Simulation summary

wurtzite gallium nitride, Fe incorporated on the Ga sublattice neighboring B incorporated on the Ga sublattice, charge 0, spin 5/2, about C1 symmetry, nucleus: Ga with 4 N at 1.95 to 1.96 Å, 3.22 Å from the atom with the most spin; DD-PBE0 on HSE06 geometries; quadrupole coupling eQVzz/h of ⁶⁹Ga -2.13 MHz; net spin on the atom (in its Voronoi cell) 0.010 electrons